With r2SCAN+rVV10 shifted to the HSE06 gap, we obtain for monoclinic K3ThCl7 (Cm, No. 8) a long-wavelength refractive index of 1.62, a high-frequency relative permittivity of 2.63, a refractive index at 589 nm of 1.64, a birefringence in the long-wavelength limit of 0.005, an optical birefringence at 589 nm of 0.006 and an Abbe's number of 44.

With r2SCAN shifted to the HSE06 gap with spin–orbit coupling, we obtain for RbIF2 (R-3m) a long-wavelength refractive index of 1.58, a high-frequency relative permittivity of 2.49, a refractive index at 589 nm of 1.60, a birefringence in the long-wavelength limit of 0.225, an optical birefringence at 589 nm of 0.242 and an Abbe's number of 36.

With r2SCAN+U+rVV10 shifted to the HSE06 gap, we obtain for PdCrBr6 (C2/m) a long-wavelength refractive index of 2.53, a high-frequency relative permittivity of 6.39, a refractive index at 589 nm of 2.13, a birefringence in the long-wavelength limit of 0.574, an optical birefringence at 589 nm of 0.592 and a direct absorption edge (α = 1 μm⁻¹) of 1.38 eV.

With r2SCAN+rVV10 shifted to the HSE06 gap, we obtain for triclinic C2H8AgN2O4Re (P-1, No. 2) a long-wavelength refractive index of 1.83, a high-frequency relative permittivity of 3.36, a refractive index at 589 nm of 1.87, a birefringence in the long-wavelength limit of 0.019, an optical birefringence at 589 nm of 0.023 and an Abbe's number of 30.

Calculations on orthorhombic CsTlCu2I4 (I222, No. 23) with r2SCAN shifted to the HSE06 gap with spin–orbit coupling yield a long-wavelength refractive index of 2.07, a high-frequency relative permittivity of 4.27, a refractive index at 589 nm of 2.17, a birefringence in the long-wavelength limit of 0.079, an optical birefringence at 589 nm of 0.086 and an Abbe's number of 13.

Calculations on monoclinic NaAl(SeO4)2 (C2/m, No. 12) with r2SCAN shifted to the HSE06 gap yield a long-wavelength refractive index of 1.69, a high-frequency relative permittivity of 2.84, a refractive index at 589 nm of 1.70, a birefringence in the long-wavelength limit of 0.045, an optical birefringence at 589 nm of 0.047 and an Abbe's number of 55.

Calculations on CrVO3 (P1) with r2SCAN+U shifted to the HSE06 gap yield a long-wavelength refractive index of 2.33, a high-frequency relative permittivity of 5.42, a refractive index at 589 nm of 2.46, a birefringence in the long-wavelength limit of 0.041, an optical birefringence at 589 nm of 0.082 and a direct absorption edge (α = 1 μm⁻¹) of 2.67 eV.

Calculations on LiMo2O5(AsO4) (Pmmn) with r2SCAN shifted to the HSE06 gap yield a long-wavelength refractive index of 1.94, a high-frequency relative permittivity of 3.74, a refractive index at 589 nm of 1.99, a birefringence in the long-wavelength limit of 0.187, an optical birefringence at 589 nm of 0.202 and an Abbe's number of 26.